Simulation summary

r2SCAN+rVV10 predicts that Rb2TlRuCl6 (I4/m) has an E_f of -1.5 eV/atom. DFT (r2SCAN) predicts that Sc4CSeS2 (P2/m) has a reflectance at 450 nm of 29 %, a reflectance at 550 nm of 27 %, a reflectance at 633 nm of 21 % and a reflectance at 650 nm of 21 %. r2SCAN+rVV10 gives Ba3Te2Br (C2/m) a barium 5d density of states at the Fermi energy per eV per barium atom of 0.63, a tellurium 5s density of states at the Fermi energy per eV per tellurium atom of 0.001, a tellurium 5p density of states at the Fermi energy per eV per tellurium atom of 0.035 and a bromine 4p density of states at the Fermi energy per eV per bromine atom of 0.027. DFT (r2SCAN) predicts that Rb2U3O8(TeO3)2 (P-1) has an elastic stiffness C44 of 22.9 GPa, an elastic stiffness C55 of 26.4 GPa, an elastic stiffness C66 of 20.6 GPa, an elastic stiffness C14 of 10.6 GPa, an elastic stiffness C15 of 7.5 GPa and an elastic stiffness C16 of 1.2 GPa.